Q: What does r2SCAN give for a random mixed crystal of Cu2Cd0.75Co0.25SnS4 (space group I-42m)?
A: The mean abs. μ_spin in Co spheres is 2.28 μB.

Task: estimate the r²SCAN+U result for a random alloy of CaVAlO4 (space group Pnma).
Answer: mean abs. μ_spin in V spheres 1.50 μB